{"compound": "the reaction cyclo[CH(O)CHCHCHCH]* → (Cp)* + O* on Ir(100)", "method": "RPBE//rev-vdW-DF2", "remark": "not checked against measurements", "energy change of the surface reaction, each species adsorbed on its own [eV]": -0.81}
{"compound": "As₂Se₃ glass", "system": "reaction Se-Se + H2 → Se-H + H-Se of one molecule with one Se-Se bond, lowest found in a search over such bonds", "method": "PBE0-D3(BJ) on r²SCAN+rVV10 geometries", "remark": "the same calculation in r2SCAN+rVV10 missed its lab check on reaction energies; a learned potential made the glass", "net reaction energy E_rxn (reference: molecule in vacuum and empty glass matrix, negative values favorable) [eV]": -0.11}
{"compound": "Pt(111) clean surface", "system": "reaction GeH4 → GeH3* + H* (dissociative adsorption), 1.07 nm² cell", "method": "r²SCAN+rVV10", "remark": "not checked against measurements; its electronic state is in doubt; other bonds change too", "reaction energy with the separated reactants as the zero of energy, to the product [eV]": -2.83}
{"compound": "N₂O* → NO* + N* on Ru(0001) precovered with 9.8 CO/nm²", "system": "1.02 nm² cell", "method": "rev-vdW-DF2", "remark": "not checked against measurements", "energy change of the surface reaction, each species adsorbed on its own [eV]": -1.67}
{"compound": "non-crystalline InGaZnO₄ bearing 6.9 surface OH groups per nm²", "system": "reaction OH* + H2S → SH* + H2O (surface group's replacement), 1.16 nm² cell", "method": "rev-vdW-DF2//r²SCAN+rVV10", "remark": "not checked against measurements; one patch of a glass that a learned potential made; other bonds change too", "overall reaction energy ΔE (isolated reactants → isolated products) [eV]": -0.08, "net energy change for adsorption plus surface reaction, starting from separated reactants and excluding product desorption [eV]": -1.03, "volatile by-product desorption energy [eV]": 0.95}
{"compound": "the reaction Rh(C2H4)2(acac)* → Rh(CH3C(O)CHC(CH2)O)(C2H4)2* + H* on Rh(111) precovered with 15.9 Si per nm²", "system": "1.57 nm² cell, acac: acetylacetonate", "method": "RPBE//rev-vdW-DF2", "remark": "this method puts whole depositions too far uphill", "energy change of the surface reaction, each species adsorbed on its own [eV]": 0.36}
{"compound": "H loss from adsorbed SiH₃CH₃ to give SiH₂CH₃* and H* on the Ni/Si termination of NiSi(111) in the presence of preadsorbed Si (2.6 atoms nm⁻²)", "system": "1.16 nm² cell", "method": "rev-vdW-DF2", "remark": "not checked against measurements", "energy change of the surface reaction, each species adsorbed on its own [eV]": -0.75}
{"compound": "otherwise Cl-terminated Si(001)-(2×1)", "system": "reaction I* + H* → HI(g) (recombinative desorption) at the two atoms of one dimer (Si-I and Si-H), 2.36 nm² cell", "method": "r²SCAN+rVV10", "remark": "not checked against measurements", "E(separated products) − E(initial state) [eV]": 3.11, "ΔEr to the adsorbed state, before desorption [eV]": 2.37, "volatile by-product desorption energy [eV]": 0.74}
{"compound": "clean rutile-type SnO₂(110)", "system": "etch step *OH + *OH → *O + H2O(g) (H2O forming from OH and a neighbouring OH; once the site has reacted with 2 HBr), 1.29 nm² cell", "method": "rev-vdW-DF2//r²SCAN+rVV10", "remark": "not checked against measurements; sensitive to the slab's thickness; the initial surface may have a lower form", "rxn energy (to sep. products) [eV]": 2.18, "reaction energy with the products still on the surface, before desorption [eV]": 1.46}
{"compound": "otherwise H-covered AlN(0001)-2×2 with N adatoms", "system": "reaction SiH3* + H* → SiH4(g) (recombinative desorption) at an adatom and the nearest rest atom (N-SiH3 and Al-H), 1.00 nm² cell", "method": "rev-vdW-DF2//r²SCAN+rVV10", "remark": "not checked against measurements", "net reaction energy to the desorbed, separated products [eV]": 3.25, "reaction energy ΔE before by-product desorption, products adsorbed [eV]": 2.72, "energy of desorption of the gaseous product [eV]": 0.53}
{"compound": "otherwise clean GaAs(110) surface", "system": "reaction C2H5* + H* → C2H6(g) (recombinative desorption) at two bonded surface atoms (Ga-C2H5 and As-H), 1.35 nm² cell", "method": "rev-vdW-DF2//r²SCAN+rVV10", "remark": "not checked against measurements", "net reaction energy to the desorbed, separated products [eV]": -0.26, "reaction energy ΔE before by-product desorption, products adsorbed [eV]": -0.47, "energy of desorption of the gaseous product [eV]": 0.21}
{"compound": "the reaction SiH2F2* → SiH2F* + F* on Si/Ti-terminated Ti5Si3(0001)", "method": "optB88-vdW//rev-vdW-DF2", "remark": "not checked against measurements; the program warned about an electronic state", "energy change of the surface reaction, each species adsorbed on its own [eV]": -1.01}
{"compound": "reaction Hf(NH2)Cp2Cl* → Hf(NH2)Cp2* + Cl* on Hf/N-terminated HfN(100)", "method": "optB88-vdW//rev-vdW-DF2", "remark": "this method puts whole depositions too far uphill", "energy change of the surface reaction, each species adsorbed on its own [eV]": 0.08}
{"compound": "bare Si₀.₅Ge₀.₅(100) in the p(2×2) buckled-dimer reconstruction", "system": "etch step (*Ge)2(*SiF)GeF → the surface without it + GeF2(g) (GeF2 leaving, with its neighbour's F; once the site has reacted with 1 F2), 1.22 nm² cell", "method": "r²SCAN+rVV10", "remark": "not checked against measurements; one random arrangement of the alloy; other bonds change too", "reaction energy (to the separated products, at the best site found) [eV]": 4.57}
{"compound": "amorphous Si₃N₄ slab bearing 4.3 NH₂ and 4.3 NH per square nanometer of surface", "system": "etch step (*N)3SiF + HCl(g) → (*N)2SiClF + *NH (HCl breaking the Si-N back bond), at the Si that starts bonded to F at 1.60, N at 1.73, N at 1.76 and N at 1.78 Å, whose 1.73 Å bond breaks, 1.16 nm² cell", "method": "HSE06-D3(BJ)//r²SCAN+rVV10", "remark": "not checked against measurements; one patch of a glass that a learned potential made; one site of one small amorphous model; the surface is metastable, as it has a lower form", "reaction energy from separated reactants to product at the most favorable site found [eV]": -1.40}
{"compound": "C₂H₅* → CH₃* + CH₂* on the Si-terminated HfSi(210) surface (b < c < a)", "method": "RPBE//rev-vdW-DF2", "remark": "not checked against measurements", "energy change of the surface reaction, each species adsorbed on its own [eV]": 0.28}
{"compound": "SiH₂F* → SiHF* + H* step on ZrSi₂(021) with Si termination and axes c < a < b", "method": "RPBE//rev-vdW-DF2", "remark": "not checked against measurements", "energy change of the surface reaction, each species adsorbed on its own [eV]": -0.31}
{"compound": "otherwise uncovered (10-10) GaN at a lateral lattice strain of −1.5%", "system": "reaction H* + H* → H2(g) (recombinative desorption) at two bonded surface atoms (Ga-H and N-H), 1.28 nm² cell", "method": "HSE06-D3(BJ)//r²SCAN+rVV10", "remark": "not checked against measurements", "net reaction energy to the desorbed, separated products [eV]": 2.06, "reaction energy ΔE before by-product desorption, products adsorbed [eV]": 1.86, "energy of desorption of the gaseous product [eV]": 0.20}
{"compound": "surface step Si₃H₈* + I* → SiH₃SiH₂SiH₂* + HI* on Si-terminated tetragonal MoSi₂(112) with 5.6 I per nm² already adsorbed", "system": "1.24 nm² cell", "method": "r²SCAN+rVV10//rev-vdW-DF2", "remark": "not checked against measurements; the surface itself rearranges; the layer rearranges into a higher form than its reference, and a lower one may exist; the search may have missed a lower arrangement of the layer", "energy change of the surface reaction, each species adsorbed on its own [eV]": 0.57}
{"compound": "hydroxylated α-Al₂O₃(0001), with 15.3 bridging OH per nm²", "system": "reaction O-H* + Al(acac)3 → O-Al(acac)2* + Hacac (first ligand exchange), 1.37 nm² cell", "method": "rev-vdW-DF2//r²SCAN+rVV10", "remark": "not checked against measurements", "energy of the separated products relative to the separated reactants for the best site identified [eV]": -0.19}
{"compound": "reaction H2O* + O* → 2 OH* on Al-terminated D023-ZrAl3(110)", "method": "r²SCAN+rVV10//rev-vdW-DF2", "remark": "not checked against measurements", "energy change of the surface reaction, each species adsorbed on its own [eV]": -1.00}
{"compound": "reaction Cu(P(CH3)3)(Cp)* → Cu(cyclo[CCHCHCHCH])(P(CH3)3)* + H* on Al/Cu-terminated η2-CuAl(001) (axes b < c < a)", "method": "RPBE//rev-vdW-DF2", "remark": "this method puts whole depositions too far uphill", "energy change of the surface reaction, each species adsorbed on its own [eV]": -0.41}
{"compound": "reaction CH3* → CH2* + H* on Si-terminated NiSi2(111) precovered with 3.5 CH3 per nm²", "system": "1.15 nm² cell", "method": "RPBE//rev-vdW-DF2", "remark": "not checked against measurements", "energy change of the surface reaction, each species adsorbed on its own [eV]": 0.99}
{"compound": "the reaction N2O* → N2* + O* on Mo(110) precovered with 8.9 Cl per nm²", "system": "1.12 nm² cell", "method": "RPBE//rev-vdW-DF2", "remark": "not checked against measurements; the layer rearranges into a higher form than its reference, and a lower one may exist; an adsorbed state may be short-lived", "energy change of the surface reaction, each species adsorbed on its own [eV]": -3.32}
{"compound": "reaction Cu(Cp)* → Cu* + (Cp)* on Al/Cu-terminated θ-CuAl2(101)", "method": "rev-vdW-DF2", "remark": "this method puts whole depositions too far uphill", "energy change of the surface reaction, each species adsorbed on its own [eV]": 0.09}
{"compound": "otherwise clean InN(11-20) surface", "system": "reaction OH* → O* + H* (decomposition of an adsorbed fragment; the group's H moves to a surface N atom that is three or more bonds from its site, and its O atom bonds to a surface In atom that is two bonds from its site) at two bonded surface atoms (In-OH and N-H), 1.40 nm² cell", "method": "ωB97M-V//r²SCAN+rVV10", "remark": "not checked against measurements; the reference surface relaxed to a lower form", "net energy change on reaction, ΔE [eV]": 0.65}
{"compound": "the reaction Ni(CH3NC(CH3)NCH2)(Me-amd)* → Ni(Me-amd)* + CH3NC(CH3)NCH2* on Ni(111)", "system": "Me-amd: N,N'-dimethylacetamidinate", "method": "r²SCAN+rVV10//rev-vdW-DF2", "remark": "this method puts whole depositions too far uphill", "energy change of the surface reaction, each species adsorbed on its own [eV]": 0.08}
{"compound": "reaction Al(C2H5)2(EtCp)* → Al(C2H5)2* + (EtCp)* on Al-terminated Ni2Al3(10-11)", "method": "optB88-vdW//rev-vdW-DF2", "remark": "this method puts whole depositions too far uphill; an adsorbate's ring lies on the surface, and has nearly left its metal", "energy change of the surface reaction, each species adsorbed on its own [eV]": -0.50}
{"compound": "cleavage of hydrogen from surface-bound HCO, with CO and H both staying adsorbed, on NiAl(100) terminated by aluminum", "method": "RPBE//rev-vdW-DF2", "remark": "not checked against measurements", "energy change of the surface reaction, each species adsorbed on its own [eV]": 0.67}
{"compound": "the reaction Si2H6* + Cl* → SiH3SiH2* + HCl* on Si-terminated IrSi(011) (axes b < a < c) precovered with 8.9 Cl per nm²", "system": "1.57 nm² cell", "method": "rev-vdW-DF2", "remark": "not checked against measurements", "energy change of the surface reaction, each species adsorbed on its own [eV]": -0.83}
{"compound": "SrTiO₃ glass", "system": "reaction Sr-O + H2 → Sr-H + H-O of one molecule with one Sr-O bond, at one 2.36 Å bond picked as typical, with the attacked Sr bonded to 8 O, and the leaving O to 1 Ti and 3 Sr at angles of 102°, 110° and 118° to the bond", "method": "r²SCAN+rVV10", "remark": "this method missed its lab check on reaction energies; a learned potential made the glass; other bonds change too; the search is unsure in glasses with a metal; reducing the cations instead may be far more favourable; the attacked bond doesn't fully break", "net reaction energy E_rxn (reference: molecule in vacuum and empty glass matrix, negative values favorable) [eV]": 1.46}
{"compound": "the reaction Ta(CH3OH)(CH3O)3(NH2)* → Ta(CH3O)3(NH2)* + CH3OH* on N-terminated ε-TaN(10-11)", "method": "optB88-vdW//rev-vdW-DF2", "remark": "this method puts whole depositions too far uphill", "energy change of the surface reaction, each species adsorbed on its own [eV]": -0.87}